DFT results

CdZn3As4O14 (P21, monoclinic) by DFT-r2SCAN => bulk modulus 103 GPa
L12 MnPt3 by DFT-r2SCAN => bulk modulus 229 GPa
Ni4GeSi7 (P-43m, cubic) by DFT-PBEsol => bulk modulus 154 GPa
GaGeSb (P-3m1) by r2SCAN+rVV10 => bulk modulus 58 GPa
NiRuGa2 (P4/mmm, tetragonal) by DFT-r2SCAN => bulk modulus 203 GPa
Zr13Pd10Cu3Sn13 (P1, triclinic) by DFT-r2SCAN => bulk modulus 125 GPa
TbZnAsO (P4/nmm, tetragonal) by DFT-r2SCAN => bulk modulus 84 GPa
LiNi6Ga5O16 (C2, monoclinic) by DFT-r2SCAN => bulk modulus 187 GPa
BaMoO2F4 (P1, triclinic) by DFT-r2SCAN => bulk modulus 39 GPa
rutile HfO2 (P42/mnm) by DFT-r2SCAN => bulk modulus 227 GPa [experimental value: HfO2 (PbCl2 type, Pnma): bulk modulus = 340 GPa]
Ni9O10 (P-1) by r2SCAN+U => bulk modulus 189 GPa
SrCu2ThS4 (P2/m, monoclinic) by DFT-r2SCAN => bulk modulus 50 GPa
Mg9Zn2As4Te5 (R-3m) by r2SCAN+rVV10 => bulk modulus 58 GPa
CaLa6ThC10 (P2/m, monoclinic) by DFT-PBEsol => bulk modulus 83 GPa
AgAl(AsO4)F (C2/c, monoclinic) by r2SCAN+rVV10 => bulk modulus 126 GPa
TbZr2Te4 (C2/m) by DFT-r2SCAN => bulk modulus 53 GPa
Ti4Ge3 (I-43d) by DFT-r2SCAN => bulk modulus 136 GPa
CsCl-type TiFe by DFT-r2SCAN => bulk modulus 207 GPa
Li4Ba2Cu11 (P-3m1) by r2SCAN+rVV10 => bulk modulus 32 GPa
Li2BaGeTe4 (I-42m) by r2SCAN+rVV10 => bulk modulus 29 GPa
MnSc2Mo2O12 (Pbcn, orthorhombic) by DFT-r2SCAN => bulk modulus 24 GPa
CrTi3N4 (Pm-3m, cubic) by DFT-r2SCAN => bulk modulus 284 GPa
NiGaGe (R-3m, rhombohedral) by DFT-r2SCAN => bulk modulus 119 GPa
RbHfAsS (Pmmn, orthorhombic) by DFT-r2SCAN => bulk modulus 33 GPa